Calculated properties

At the LDA level, ordered Zr0.25Ti0.75O2 [I-42m] (remark: doubtful: it includes the strain energy of another functional's geometry) shows an energy of mixing from ZrO2 and TiO2 in the P42/nmc structure of -2.075 meV/atom. At the r²SCAN level, ordered Zr0.5Ti0.5O2 [I41/a] (remark: doubtful: the cell and its end members may not have kept one structure) shows an energy of mixing from ZrO2 and TiO2 in the P42/nmc structure of -61.41 meV/atom.